- CO2* → CO* + O* step on an Ir(211) surface pre-dosed with 9.1 CO per nm², cell cross-section 1.09 nm^2: optB88-vdW//rev-vdW-DF2 (remark: not checked against measurements) reaction energy for separately adsorbed reactants and products 0.42 eV
- CHF2* → CF2* + H* on Rh(100): optB88-vdW//rev-vdW-DF2 (remark: not checked against measurements) reaction energy for separately adsorbed reactants and products -0.47 eV